DFT results

Calculations on Na5TlSe4 [I222] with r2SCAN+rVV10 yield a total magnetic moment per atom of 0.0 μB/atom.
With r²SCAN, we obtain for FNaRaS [P4/nmm] a V/N of 24 A^3/atom.
With r2SCAN+rVV10, we obtain for Br₆LuY [Amm2] a total magnetic moment per atom of 0.0 μB/atom.
With r2SCAN+rVV10, we obtain for rubidium germanium bromide [P4/mbm] a mass density of 4.11 g/cc, an energy relative to competing phases of 21 meV per atom and a cohesive energy (E_coh) of 3.04 eV atom⁻¹.
With GGA-PBE, we obtain for ReO2 [P42/mnm] a total magnetic moment per atom of 0.0 μB/atom.
With r²SCAN, we obtain for AgF₆K₂Mg [P4/mmm] a V/N of 15 A^3/atom.
With r2SCAN+U, we obtain for K2MnMo2O8 [P1] (remark: the magnetic order is undecided) a maximum atomic magnetic moment μ_max of 4.17 μ_B, a μ_0M_s of 0.00 T and an energy by which FM order is favored over the best competing order of -3 meV per magnetic atom.
Calculations on Mg2ZnNiO4 [P4/mmm] with GGA-PBE yield a heat of formation of -1.8 eV atom⁻¹.
Calculations on Br₆Rb₂Se [Fm3̄m] with rev-vdW-DF2 yield a total magnetic moment per atom of 0.0 μB/atom.
With GGA-PBE, we obtain for RbNbF6 [I41] a V/N of 36 A^3/atom.
Calculations on BeNiP [F4̄3m] with r²SCAN yield a total magnetic moment per atom of 0.0 μB/atom.
With r²SCAN, we obtain for lanthanum pentanickel [F4̄3m] a total magnetic moment per atom of 0.4 μB/atom.
Calculations on CoFeN [P4mm] with r²SCAN yield a V/N of 10 A^3/atom.
Calculations on Ge₂O₆Ti [P4₂/mnm] with r²SCAN yield a theoretical smallest direct gap of 1.94 eV.
With r2SCAN+rVV10, we obtain for defect chalcopyrite CdAl2Te4 [I-4] a bulk modulus B of 33 GPa.
Calculations on KSbTe2 [R-3m] with r²SCAN yield an energy relative to competing phases of -5 meV per atom.